First-principles data

Ti₇CoCu₈ intermetallic (space group Pmm2, #25) by PBEsol -> formation enthalpy -0.11 eV atom⁻¹
WReTe4 (space group Cmm2) by r²SCAN+rVV10 -> formation enthalpy 0.04 eV atom⁻¹
Ni7SnAl4 (space group P-3m1) by HSE06 -> formation enthalpy -0.44 eV atom⁻¹
SiTe₃ (space group P4/mmm, #123) by RPA@r²SCAN -> formation enthalpy 0.28 eV atom⁻¹